First-principles data

Calculations on orthorhombic Fe<sub>4</sub>O<sub>5</sub> (Cmcm) with r2SCAN+U yield an energy of formation of -1.54 eV/atom.
With DFT (r2SCAN), we obtain for orthorhombic La<sub>2</sub>Ni<sub>2</sub>Rh (Cmce) an energy of formation of -0.46 eV/atom.
Calculations on hexagonal Hf<sub>2</sub>Se (P6<sub>3</sub>/mmc) with optB86b-vdW yield an energy of formation of -0.84 eV/atom.
With DFT (r2SCAN), we obtain for tetragonal RuSn<sub>2</sub> (I4/mcm) an energy of formation of -0.09 eV/atom.
Calculations on SrAs2O6 (P63/mcm) with DFT (r2SCAN) yield an energy of formation of -1.93 eV/atom.
Measurements on Cu2O (Pn-3m) find a formation enthalpy of -166.7 kJ/mol (cubic, 298 K). With r2SCAN+rVV10, we obtain for cubic Cu<sub>2</sub>O (Pn-3m) an energy of formation of -0.49 eV/atom.
With HSEsol, we obtain for tetragonal NdZnSbO (P4/nmm) an energy of formation of -1.82 eV/atom.
With DFT (r2SCAN), we obtain for cubic Ce<sub>3</sub>Sn (Pm-3m) an energy of formation of -0.52 eV/atom.